r²SCAN+U gives LaY$_3$Cr$_4$O$_{12}$ (Pm) a magnetic moment per atom of 0.00 μ_B/atom.
r2SCAN gives Y$_2$TaRuSi$_2$ (P$\bar{4}$m2) a magnetic moment per atom of 0.00 μ_B/atom.